compound	symmetry	case	method	remark	result	observed
CdCuInTe4Tl2	#8	spin-unpolarized	r2SCAN	-	heat of formation -0.36 eV/atom	-
strontium metatantalate (SrTa2O6)	#123	-	r2SCAN	-	shear modulus G 101 GPa; Young's modulus 263 GPa	-
Mg4NiO5	#166	temperature: 300	r2SCAN+U	-	four-phonon scattering fraction for heat-carrying modes at 300 K from the Boltzmann transport equation with r2SCAN+U 8.3 %; phonon mean free path at 50% cumulative lattice thermal conductivity at 300 K (BTE, r2SCAN+U) 17.7 nm; enhancement of lattice thermal conductivity by isotopic purification at 300 K (r2SCAN+U) 9.2 %	-
In2N4SnZn	#31	(010) surface	r2SCAN+rVV10	-	surface energy 1.70 J/m2	-
wurtzite beryllium selenide	#186	-	r2SCAN+rVV10	-	crystallographic density D_x 4.28 g/cm^3; formation energy ΔE_cp relative to the most competing phases 8 meV atom⁻¹; atomisation energy per atom 4.23 eV/atom	BeSe (F-43m): cohesive energy 725 kJ/mol (heats of formation); BeSe (sphalerite, F-43m): density 4.315 g/cm³
AgGaTe4Zn2	#121	-	r2SCAN	-	net magnetic moment μ 0.00 μ_B/atom	-
ZnNiGe2O6	R3	temperature: 300	r2SCAN+U	without scattering by spins	r2SCAN+U Boltzmann-transport lattice thermal conductivity κ_l along the highest-κ direction at 300 K 12.20 W/m-K; directionally averaged isotopically pure lattice thermal conductivity κ_lat at 300 K from the Boltzmann transport equation with r²SCAN+U 11.62 W/m-K; a-axis lattice thermal conductivity κ_lat at 300 K (r2SCAN+U, phonon BTE) 12.20 W/m-K; lattice contribution to the thermal conductivity along b at 300 K (Peierls–Boltzmann equation, r2SCAN with a Hubbard U correction) 12.20 W/m-K; κ_L along c at 300 K (r2SCAN+U, phonon BTE) 9.77 W/m-K	-
FeIn2O6Sn	#146	-	r2SCAN	the magnetic order is undecided	highest magnetic moment on any atom 3.44 μ_B; magnetization 0.00 T; magnitude of the spin polarisation P at the Fermi energy 0.00 %	-